compound & symmetry & case & functional & remark & result \\
\hline
low quartz (silica) & - & (N_O–Ge_Si) defect complex, charge 0, spin 1/2, about C1 symmetry, nucleus: O with 1 Si at 1.61 Å and 1 Ge at 1.73 Å, 2.84 Å from the atom with the most spin & HSE & - & isotropic part of the ¹⁷O hyperfine tensor -8.50 MHz; electron–nuclear dipolar coupling constant T for ¹⁷O (A∥ = A_iso + 2T) -3.37 MHz; nuclear quadrupole coupling constant of ¹⁷O -6.48 MHz; nuclear quadrupole coupling asymmetry η 0.34; Voronoi atomic spin population ρ 0.017 electrons; atomic s spin population ρs (PAW sphere) 0.001 electrons \\
monoclinic hafnium oxide & - & (V_O–Sn_Hf) defect complex, charge -1, spin 1/2, on the O site with 3 Hf at a mean 2.08 Å, about C1 symmetry, nucleus: O with 3 Hf at 2.07 to 2.18 Å, 2.53 Å from the atom with the most spin & r2SCAN on HSE06 geometries & in a test radical the isotropic part was over 25% off the all-electron value & isotropic part of the ¹⁷O hyperfine tensor -30.9 MHz; electron–nuclear dipolar coupling constant T for ¹⁷O (A∥ = A_iso + 2T) -2.70 MHz \\
beta-gallium oxide & - & Cu_Ga center, charge 0, spin 1, on the Ga site with 6 O at a mean 2.00 Å, about Cs symmetry, nucleus: O with 3 Ga at 1.87 to 2.08 Å and 1 Cu at 1.98 Å, 1.98 Å from the atom with the most spin & HSE & - & isotropic part of the ¹⁷O hyperfine tensor -26.3 MHz; electron–nuclear dipolar coupling constant T for ¹⁷O (A∥ = A_iso + 2T) -13.1 MHz; Voronoi atomic spin population ρ 0.145 electrons; atomic s spin population ρs (PAW sphere) 0.007 electrons; spin-up minus spin-down p occupation in the atom's PAW sphere 0.126 electrons \\
theta-alumina & - & V_O center, charge +1, spin 1/2, on the O site with 3 Al at a mean 1.83 Å, about Cs symmetry, nucleus: O with 3 Al at 1.76 to 1.89 Å, 3.45 Å from the atom with the most spin, mean of 2 alike & r2SCAN on HSE06 geometries & this charge is never the stable one; in a test radical the isotropic part was over 25% off the all-electron value & isotropic part of the ¹⁷O hyperfine tensor -10.7 MHz; electron–nuclear dipolar coupling constant T for ¹⁷O (A∥ = A_iso + 2T) -2.41 MHz \\
monoclinic zirconia & P2₁/c & Cu_Zr center, charge 0, spin 1/2, about C1 symmetry, nucleus: O with 3 Zr at 2.08 to 2.18 Å and 1 O at 2.38 Å, 2.38 Å from the atom with the most spin & r2SCAN on HSE06 geometries & in a test radical the isotropic part was over 25% off the all-electron value & isotropic part of the ¹⁷O hyperfine tensor -41.4 MHz; electron–nuclear dipolar coupling constant T for ¹⁷O (A∥ = A_iso + 2T) -31.7 MHz \\
bixbyite indium oxide & Ia-3 & (V_In–Mg_In) defect complex, charge -1, spin 1/2, on the In site with 6 O at a mean 2.18 Å and the In site with 6 O at a mean 2.19 Å, about C1 symmetry, nucleus: O with 1 Mg at 2.15 Å and 3 In at 2.17 to 2.20 Å, 2.78 Å from the atom with the most spin & PBEsol on HSE06 geometries & - & isotropic part of the ¹⁷O hyperfine tensor -4.72 MHz; electron–nuclear dipolar coupling constant T for ¹⁷O (A∥ = A_iso + 2T) -4.20 MHz; nuclear quadrupole coupling constant of ¹⁷O 1.94 MHz; Voronoi atomic spin population ρ 0.025 electrons \\
rock-salt magnesium oxide & - & B_Mg center, charge 0, spin 1/2, about C3v symmetry, nucleus: O with 5 Mg at 1.96 to 2.06 Å, 2.76 Å from the atom with the most spin, mean of 3 alike & PBEsol on HSE06 geometries & - & isotropic part of the ¹⁷O hyperfine tensor -45.9 MHz; electron–nuclear dipolar coupling constant T for ¹⁷O (A∥ = A_iso + 2T) -4.16 MHz; nuclear quadrupole coupling constant of ¹⁷O 1.26 MHz; Voronoi atomic spin population ρ 0.040 electrons \\
B4 zinc oxide & - & N_O center, charge +1, spin 1, about C1 symmetry, nucleus: O with 4 Zn at 1.95 to 1.99 Å, 3.17 Å from the atom with the most spin & DD-PBE0 on HSE06 geometries & this charge is never the stable one & isotropic part of the ¹⁷O hyperfine tensor -2.44 MHz; electron–nuclear dipolar coupling constant T for ¹⁷O (A∥ = A_iso + 2T) -3.42 MHz; nuclear quadrupole coupling constant of ¹⁷O -0.79 MHz; Voronoi atomic spin population ρ 0.036 electrons \\
zircon-type hafnium silicate & - & V_O center, charge -1, spin 1/2, about Cs symmetry, nucleus: O with 1 Si at 1.62 Å and 2 Hf at 2.10 to 2.24 Å, 2.24 Å from the atom with the most spin, mean of 2 alike & HSE & this charge is never the stable one & isotropic part of the ¹⁷O hyperfine tensor -11.7 MHz; electron–nuclear dipolar coupling constant T for ¹⁷O (A∥ = A_iso + 2T) -3.88 MHz; nuclear quadrupole coupling constant of ¹⁷O -3.07 MHz; nuclear quadrupole coupling asymmetry η 0.82; Voronoi atomic spin population ρ 0.040 electrons; atomic s spin population ρs (PAW sphere) 0.001 electrons \\
InGaZnO₄ (IGZO) & P2/m & Nᵢ center, Ga and Zn ordered in rows, charge +2, spin 1/2, about Cs symmetry, nucleus: O with 1 N at 1.33 Å, 1 Ga at 2.09 Å and 2 In at 2.37 to 2.39 Å, 1.33 Å from the atom with the most spin & DD-PBE0 on HSE06 geometries & - & isotropic part of the ¹⁷O hyperfine tensor -19.3 MHz; electron–nuclear dipolar coupling constant T for ¹⁷O (A∥ = A_iso + 2T) -31.4 MHz; nuclear quadrupole coupling constant of ¹⁷O -11.0 MHz; Voronoi atomic spin population ρ 0.164 electrons \\
rutile (titanium dioxide) & - & V_Ti center, charge -3, spin 1/2, about C1 symmetry, nucleus: O with 3 Ti at 1.94 to 2.00 Å, 2.45 Å from the atom with the most spin & r2SCAN on HSE06 geometries & this charge is never the stable one; in a test radical the isotropic part was over 25% off the all-electron value & isotropic part of the ¹⁷O hyperfine tensor -29.0 MHz; electron–nuclear dipolar coupling constant T for ¹⁷O (A∥ = A_iso + 2T) -21.9 MHz \\